DFT results

crystal	system	method	remark	core-level Ru 3d5/2 binding energy (from the Fermi level, calibrated to one measured line) [eV]	core-level Ru 3d5/2 binding-energy shift (relative to the substrate's own line) [eV]
bare (0001)-oriented ruthenium surface	surface Ru atom (bonded to 9 Ru, and to N of the adsorbate; 0.1 Å above the adsorbate-free surface's top heavy atom) beside intact adsorbed tBuNH2, coverage 0.99 per nm²	RPBE ΔSCF on r2SCAN+rVV10 geometries	its lab check passed, but had no case like this	279.82	-0.18